Computed values

Within r2SCAN, PtPdSi2 in Pmn21 (at 12 GPa) is found to have a longest Pd bond length in the first coordination shell of 2.847 Å and a relative volume change of -5.665 %.